DFT results

KYPt2P2 (potassium yttrium platinum phosphide) in No. 25, neutral H_i, 24-site supercell, all Δμ = 0 relative to the elemental phases by PBE => formation energy 0.28 eV
MoSSe3W in No. 156, neutral Mo_i, 24-site supercell, all Δμ = 0 relative to the elemental phases by rev-vdW-DF2 => formation energy 2.74 eV